Computed values

According to PBE0, GaTlTe2 [I4/mcm] has an E_form of -0.48 eV/atom. At the rev-vdW-DF2 level, rock-salt SrSe shows an isotropic modulus of rigidity of 29.2 GPa, a Young's modulus of a randomly oriented polycrystal of 71.8 GPa, an isotropic Poisson ratio ν of 0.230, an elastic modulus C11 of 106 GPa, an elastic modulus C12 of 13.5 GPa and an elastic modulus C13 of 13.5 GPa.